Simulation summary

aluminum nitride–Ga₀.₂₅Al₀.₇₅N heterointerface, (0001) orientation, at the in-plane lattice constant of Al₀.₈₁₂₅Ga₀.₁₈₇₅N
functional: HSE06+SOC
conduction band step from the first layer to the second layer: -0.450 eV
calculated Eg(first layer): 5.531 eV
calculated Eg(second layer): 4.951 eV

I41/amd Mo2N(001) on P4/nmm SrHBr(001)
functional: r²SCAN+rVV10
remark: this method failed a lab check: work of separation
work of interfacial separation: 0.59 J/m^2

P6/mmm TaB2(10-11) on Imma NiFe2O4(100) [spinel (110)]
functional: r²SCAN+rVV10
remark: this method failed a lab check: work of separation
work of interfacial separation: 1.64 J/m^2

NbPtSi on aluminum nitride (0001̄)
functional: r²SCAN with HSE06 band edges
remark: this method failed its lab check
n-SBH: 2.46 eV
p-SBH: 3.15 eV

gadolinium monosilicide on gallium nitride (101̄0)
functional: DFT-r2SCAN
interfacial energy: 0.63 J/m^2

indium(I) iodide (010) on a magnesium ditelluride (110) substrate
functional: r²SCAN+rVV10
work of interfacial separation: 0.38 J/m^2
shortest distance across the interface: 2.72 Å
interfacial dipole energy: -0.61 eV

barium stannate–strontium hafnate heterointerface, (001) orientation, at the in-plane lattice constant of BaSnO₃
functional: a dielectric-dependent hybrid+SOC
remark: this method failed a lab check: barrier for electrons
conduction band step from the first layer to the second layer: 3.383 eV

I-42d CdSnAs2(110) on P-4m2 InGaAs2(112) [zincblende (110)], fit 3
functional: r²SCAN+rVV10
work of separation (WoS): 1.39 J/m^2
minimum film–substrate interatomic distance: 2.44 Å
dipole at the interface: -0.01 eV